{"formula": "ScAlN2", "sg": "C2/m, no. 12", "case": "silicon-on-aluminum substitution (site 3 of 3), 1/8 substitution", "xc": "vdW-DF2", "computed maximum bandgap in the neighbourhood of the Fermi energy [eV]": 1.021, "computed occupied-unoccupied gap [eV]": 0.000}
{"formula": "Cs2BaI4", "sg": "C2/m, no. 12", "xc": "HSE12", "computed band gap [eV]": 4.7}
{"formula": "Ga7P2As5", "sg": "I-4m2, no. 119", "case": "neutral gallium on the phosphorus site, pure-element reservoirs, 28-atom supercell", "xc": "LDA", "remark": "doubtful: it includes the strain energy of another functional's geometry", "defect formation energy [eV]": 2.1}
{"formula": "PdAu6Cu", "sg": "P4/mmm, no. 123", "case": "neutral gold on the copper site, 32-atom simulation cell", "xc": "HSEsol", "near-Fermi-level density of states (DOS, window half-width ≈ 0.4 eV) [states/eV per atom]": 0.245}
{"formula": "GaAl3N2P2", "sg": "Cm, no. 8", "xc": "MS-PBEl", "remark": "doubtful: it includes the strain energy of another functional's geometry", "E_form [eV/atom]": -0.6}
{"formula": "Sc2GaAl2N5", "sg": "Imm2, no. 44", "case": "neutral gallium vacancy defect, pure-element reservoirs, 50-atom supercell", "xc": "PET-OMat-S (machine-learned potential)", "defect formation energy [eV]": 6.9}
{"formula": "MgIr2Sn2", "sg": "P-3m1", "xc": "vdW-DF-cx", "near-Fermi-level density of states (DOS, window half-width ≈ 0.2 eV) [states/eV per atom]": 0.404}
{"formula": "In2Te3", "sg": "R-3c, no. 167", "case": "(0001) surface plane, d_slab = 10.0 Å", "xc": "GGA-PBEsol", "computed band gap [eV]": 0.2, "measured": "bulk In2Te3 (high-temperature, sphalerite, F-43m): band gap = 1.04 eV (298 K)"}